Compound & Symmetry & Case & Method & Remark & Result \\
\hline
Au & Fm3̄m, #225 & 1/6[112̄](111) slip, 2% in-plane biaxial tension (strain) & r2SCAN & not checked against measurements & unstable stacking fault energy γ_usf with relaxation only normal to the slip plane 128 mJ/m²; fractional slip displacement at the energy maximum, relaxed only along the plane normal 0.57; theoretical shear strength from the maximum slope of the γ-surface slip path, with relaxation only perpendicular to the slip plane 2.12 GPa; γ-surface energy at the full slip vector, atoms relaxed only perpendicular to the slip plane 67.8 mJ/m² \\
antipolar orthorhombic (Pbca) ZrO2 with Te on 6.25% of the cation sites & - & stress-free, one quasi-random Zr30Te2O64 cell & r2SCAN & not checked against measurements & energy difference from the polar Pca2_1 phase, E − E(Pca2_1) 1.3 meV per formula unit \\
interfacial O in the Ru(0001)/N-TiN(111) coincidence interface (N-terminated TiN) & - & most stable interstitial site, one solute atom per 1.01 nm², matched at 16:13 surface cells, rotated by 13.9°, TiN strained by 0.3% and 0.3% & r2SCAN & not checked against measurements; an idealized interface, with no sites tried inside the TiN & solute segregation energy, referenced to an interstitial site in bulk Ru (negative values favour segregation) -0.93 eV \\
amorphous Ga-Zn oxide (Ga:Zn = 1:1) & - & Ga atom (neighbours O at 1.81, 1.83, 1.86 and 1.98 Å; nearest metal Zn at 2.98 Å; 2.7 Å from the defect) at interstitial H (charge +1; as a hydroxyl; nearest metals Zn at 2.4 Å, Zn at 2.4 Å, Zn at 2.5 Å, Ga at 2.6 Å and Ga at 2.7 Å) & r²SCAN ΔSCF & not checked against measurements; a learned potential made the glass; includes a lasting rearrangement of the glass; without the cell's charged background, about 0.2 eV higher per unit of positive charge & Ga 2p binding energy relative to the average for gallium in the defect-free film 0.15 eV \\
polar orthorhombic (Pca21) HfO2 with Al on 12.5% of the cation sites, Ce on 6.25% of the cation sites and compensating vacancies on 3.12% of the O sites & - & stress-free, one quasi-random Hf26Al4Ce2O62 cell, uniform polarization reversal with oxygen crossing the cation planes, through Pbcm & r2SCAN & not checked against measurements & polarization switching barrier 191.2 meV per formula unit; relative energy of the reversed state (initial state = 0, dopants not redistributed) 3.6 meV per formula unit; switched charge density along c divided by two (P_s) 85.3 μC/cm² \\
InP & F4̄3m, #216 & Li interstitial at the In-core Lomer dislocation, Burgers vector 1/2⟨110⟩, line along ⟨110⟩, glide plane (001), core structure: 5/7 ring, one defect per 16.7 Å of line & r2SCAN & this method missed its lab check in Si; includes the potential of a charged line, which depends on the cell; the crystal between the cell's cores is strongly sheared & defect–dislocation binding energy at E_F = E_V + 0.37 eV, positive for attraction 0.47 eV; defect–dislocation binding energy at E_F = E_V + 0.61 eV, positive for attraction 0.47 eV \\
the reaction CH3CH2O* → CH3CHO* + H* on W(110) & - & - & harmonic transition-state theory on RPBE//rev-vdW-DF2 & - & log10 of the forward rate constant in s⁻¹ at 200 °C 4.6; log10 of the forward rate constant in s⁻¹ at 300 °C 6.0; log10 of the forward rate constant in s⁻¹ at 400 °C 7.0; log10 of the reverse rate coefficient in s⁻¹ per surface site at 300 °C, for unit coverages of the reacting species 3.2 \\
dissociation of an isolated Mg(allyl) molecule into atomic magnesium and an allyl radical & - & - & B2GP-PLYP-D3(BJ)//ωB97X-D3(BJ) & not checked against measurements & bond strength (BDE, 0 K) 0.59 eV \\
SrZn2 & Imma & r2SCAN structure, axes a < c < b & r²SCAN + Boltzmann transport with a constant mean free path & not checked against measurements & transverse orbital magnetoresistance ratio averaged over three axes for field times mean free path of 100 T nm 3.1 %; transverse orbital magnetoresistance ratio averaged over three axes for field times mean free path of 1000 T nm 71 %; longitudinal Lorentz-force magnetoresistance Δρ/ρ_0 (three-axis mean, B × mean free path = 100 T nm) 1.7 %; longitudinal Lorentz-force magnetoresistance Δρ/ρ_0 (three-axis mean, B × mean free path = 1000 T nm) 23 % \\
C54 TiSi₂ & Fddd, #70 & carbon-for-silicon substitution & PBEsol & not checked against measurements & P_min, lowest principal value of the elastic dipole tensor P_ij (P > 0 for expansion) -11.3 eV; intermediate principal elastic dipole component (sign convention: positive = expansive) -6.5 eV; largest eigenvalue of the defect force-dipole tensor (positive when the defect expands the lattice) -3.5 eV \\
dissociation of aqueous NH₄⁺ into H⁺ and NH₃ & - & - & ωB97M-V/SMD//B3LYP-D4 with 12 explicit outer waters plus a DLPNO-CCSD(T) correction found without them & the method's mean absolute error on like measurements is 1.0 log units & pK_a at 25 °C 8.4 \\
Ge(001)-(2×1), bare except at the reaction site & - & reaction Cl* + H* → HCl(g) (recombinative desorption) at the two atoms of one dimer (Ge-Cl and Sn-H), 2.56 nm² surface cell & rev-vdW-DF2//r²SCAN+rVV10 & not checked against measurements & reaction energy to the separated products 1.22 eV; energy change of reaction up to the adsorbed products 0.99 eV; energy of desorption of the gaseous product 0.23 eV \\
Na3AgIn2 & Fd-3m & r2SCAN structure & r2SCAN & - & areal ballistic conductance for transport normal to the (001) plane 0.225 ×10¹⁵ S/m²; areal ballistic conductance for transport normal to the (110) plane 0.226 ×10¹⁵ S/m²; areal ballistic conductance for transport normal to the (111) plane 0.219 ×10¹⁵ S/m² \\
H₂O₂-induced oxidation in water of the Si–Ge linkage in a SiH₂F–GeH₃ cluster representing SiGe & - & stepwise oxidative pathway, 1 M etchant, 3 added explicit waters & r²SCAN-D4/SMD//B3LYP-D4 & this method missed its lab check; ωB97M-V's barriers for Ge and SiGe are far above those from measured etch rates & ΔG‡ at 25 °C (maximum rise in G from the reactants or any prior minimum) 32.7 kJ/mol; log10 of the reaction rate per bond in 1/s from the Eyring equation at 25 °C with 1 M etchant 7.1 \\
amorphous SiO₂ with an areal OH density of 4.1 groups/nm² & - & reaction O-H* + O-AlEt2* → (O)2AlEt* + C2H6 (later ligand exchange; following O-H* + AlEt3 → O-AlEt2* + C2H6; the grafted Al is bonded to one O and one OH of the surface), 1.45 nm² surface cell & r²SCAN+rVV10 & one patch of a glass that a learned potential made & Bader partial charge of the reacting aluminum atom at the transition state 2.48 e; Bader partial charge of the reacting carbon atom at the transition state -0.69 e \\
porous methylated silica glass (SiCOH) containing two CH3 groups per three Si (modeled by Si₂₇C₁₈O₄₅H₅₄) & - & reaction Si-O + HCl → Si-Cl + H-O of one molecule with one Si-O bond, at one 1.63 Å bond picked for a low product, with the attacked Si bonded to 3 O and 1 C, and the leaving O to 2 Si at an angle of 151° to the bond, with the molecule beside it, before it reacts & r²SCAN+rVV10 & the glass is a bond-switching model & atoms-in-molecules (AIM) charge on the Si undergoing attack 3.15 e; atoms-in-molecules (AIM) net charge of the leaving oxygen -1.63 e; Bader charge of the molecule-derived Cl -0.40 e; q_Bader(transferred H) 0.37 e \\